DFT results

B1 NaI by r2SCAN with spin–orbit coupling → spin-orbit split-off energy 1.07 eV, hole-band spin splitting 0.00 meV, valence-band spin-splitting constant 0.00 eV Å, conduction-band spin splitting Δc 0.00 meV, SOC-induced spin-splitting parameter α (conduction band) 0.00 eV Å
Pd4SnSb (C2/m) by DFT (r2SCAN) → DOS(EF) 0.43 per eV per atom
Ca4NF5 (Immm) by DFT (r2SCAN) → principal EFG component Vzz at the N site 1.59 ×10²¹ V/m², η of the EFG at N 0.29, abs(CQ) for N 0.784 MHz, highest NQR transition frequency for N 0.646 MHz
RbSn2VF8 (P-1) by r2SCAN+U+rVV10 → VBM offset between the two spin channels 0.54 eV, E_CBM(opposite spin) − E_CBM 1.22 eV
fresnoite-type Cs2V3O8 by r2SCAN+U → number of electrons in occupied 5p states per Cs atom 6.0, barycentre of the filled part of the Cs 5p band referenced to the valence band edge Ev -7.67 eV, number of electrons in occupied 3d states per V atom 3.0, barycentre of the filled part of the V 3d band referenced to the valence band edge Ev -4.48 eV, number of electrons in occupied 2p states per O atom 4.8, barycentre of the filled part of the O 2p band referenced to the valence band edge Ev -3.79 eV
ZnSnTeO6 (P-31c) by DFT (r2SCAN) → number of electrons in occupied 5s states per Te atom 0.7, barycentre of the filled part of the Te 5s band referenced to the valence band edge Ev -9.44 eV, number of electrons in occupied 5p states per Te atom 1.2, barycentre of the filled part of the Te 5p band referenced to the valence band edge Ev -5.20 eV, number of electrons in occupied 2p states per O atom 5.0, barycentre of the filled part of the O 2p band referenced to the valence band edge Ev -2.45 eV
LaMg5Ge2 (Immm) by DFT (r2SCAN) → abs(CQ) for Ge 24.4 MHz, highest NQR transition frequency for Ge 4.05 MHz
CaLaMg2Co (P4/mmm) by DFT (r2SCAN) → mean Bader charge on calcium atoms 1.12 e, mean Bader charge on lanthanum atoms 0.75 e, mean Bader charge on magnesium atoms 0.69 e, mean Bader charge on cobalt atoms -3.25 e
Ba3Rh4Ga4 (I-43m) by DFT (r2SCAN) → lightness (L*) 71, a* value 13, b* value -5, CIELAB chroma 14
CuAu2PS4 (P1) by DFT (r2SCAN) → m*_DOS (electrons) 0.45 m₀, CB effective density of states at 300 K 7.5e+18 per cm³, spacing of the two lowest CBs 0.36 eV, effective mass of holes 0.52 m₀, mdh* 0.64 m₀, effective DOS Nv (T = 300 K) 1.3e+19 per cm³
Nd3Co11B4 (P6/mmm) by DFT (r2SCAN) → average volume of neodymium atoms by Bader partitioning 17.0 Å³, average volume of cobalt atoms by Bader partitioning 12.3 Å³, average volume of boron atoms by Bader partitioning 8.5 Å³
Ni2VTeSe2 (P21/m) by r2SCAN+rVV10 → E_form -0.5 eV atom⁻¹
UOBr4 (I4/m) by r2SCAN+rVV10 → principal EFG component Vzz at the Br site 12.8 ×10²¹ V/m², η of the EFG at Br 0.19, abs(CQ) for Br 95.3 MHz, highest NQR transition frequency for Br 47.9 MHz
KMnTe2 (I-4m2) by r2SCAN with spin–orbit coupling → magnetocrystalline anisotropy K -0.89 MJ/m³, magnetic anisotropy energy (MAE) -0.72 meV per magnetic atom, spin magnetisation 0.36 T
Pd2Cu5Zn (Pbam) by DFT (r2SCAN) → Re(ε) at 633 nm -14, imaginary part of the dielectric function at 633 nm 15
Ca2NiCu4Ga3 (P-4m2) by DFT (r2SCAN) → intensity reflection coefficient at 450 nm 65 %, intensity reflection coefficient at 550 nm 71 %, intensity reflection coefficient at 633 nm 73 %, intensity reflection coefficient at 650 nm 73 %
Ca5Pt2Sn (I4/mcm) by DFT (r2SCAN) → Re(ε) at 633 nm -1.5, imaginary part of the dielectric function at 633 nm 17
SrCa2Ag6 (P6/mmm) by DFT (r2SCAN) → computed energy gap 0.0 eV
SnGeAsP (P3m1) by hybrid DFT (HSE06) → computed minimum direct energy gap 0.84 eV, computed electronic band gap Eg with SOC included 0.09 eV, computed minimum vertical band gap in the presence of SOC 0.80 eV
RbScP2S7 (C2) by r2SCAN+rVV10 shifted to the HSE06 gap → refractive index extrapolated to infinite wavelength 2.21, high-frequency dielectric constant ε∞ 4.86, refractive index at 589 nm 2.31, long-wavelength refractive-index anisotropy 0.098, birefringence at 589 nm 0.130, reciprocal dispersive power 16
C5H5BClNO2 (P21/c) by r2SCAN+rVV10 shifted to the HSE06 gap → optical absorption edge at 1 μm⁻¹ (direct transitions only) 4.97 eV, computed absorption onset energy minus bandgap 0.05 eV, optical absorption edge at 10 μm⁻¹ (direct transitions only) 5.03 eV, α_dir(589 nm) 0.00 per μm, ideal PCE at 0.5 μm absorber thickness (direct transitions only) 0.0 %
SrCa7Mn6Ti2O22 (P1) by r2SCAN+U → E_form -2.8 eV atom⁻¹
K5HF4 (C2/m) by DFT (r2SCAN) → mean Bader charge on potassium atoms 0.85 e, mean Bader charge on hydrogen atoms -0.76 e, mean Bader charge on fluorine atoms -0.87 e
Mn2Rh3Si (Cmmm) by DFT (r2SCAN) → number of electrons in occupied 3d states per Mn atom 5.5, centre of gravity of the occupied Mn 3d states with respect to the Fermi energy -2.79 eV, number of electrons in occupied 4d states per Rh atom 8.5, centre of gravity of the occupied Rh 4d states with respect to the Fermi energy -2.98 eV, number of electrons in occupied 3p states per Si atom 2.8, centre of gravity of the occupied Si 3p states with respect to the Fermi energy -4.77 eV
La2NbIr4Ge3 (P-4m2) by DFT (r2SCAN) → (ρλ)_max (worst transport axis) 58.8 ×10⁻¹⁶ Ω m²
ZrRhAu2 (I4/mmm) by DFT (r2SCAN) → optical absorption per unit volume of a small spherical particle in water between 400 and 700 nm 6.1 μm²/μm³, optical absorption per unit volume of a small spherical particle in water between 700 and 1350 nm 2.8 μm²/μm³
C18H15FO (Pc) by r2SCAN+rVV10 → atomic volume 9 Å^3/atom
CuNi2Fe3(PO4)6 (R3) by r2SCAN+U → magnetic moment 0.4 μB per atom
Sr6La4Zn3Ru2O20 (P1) by DFT (r2SCAN) → E_form -2.7 eV atom⁻¹
Sc2Mg2Ag2AuIn (P-4m2) by DFT (r2SCAN) → wavelength at the reflectance minimum 460 nm, R at the reflectance dip 35 %
Sn7GeO16 (Immm) by DFT (r2SCAN) → number of electrons in occupied 4p states per Ge atom 1.0, barycentre of the filled part of the Ge 4p band referenced to the valence band edge Ev -4.46 eV, number of electrons in occupied 2p states per O atom 5.0, barycentre of the filled part of the O 2p band referenced to the valence band edge Ev -2.59 eV
Y3Cu2Ag (P4/mmm) by DFT (r2SCAN) → plasma energy 4.85 eV, rms Fermi velocity ⟨v_F²⟩^(1/2) 5.94 ×10⁵ m/s, ρλ 12.7 ×10⁻¹⁶ Ω m², smallest principal plasma frequency 4.63 eV, max. plasma freq. 4.96 eV, product of bulk resistivity and mean free path (ρ0λ) along the optimal axis 11.8 ×10⁻¹⁶ Ω m²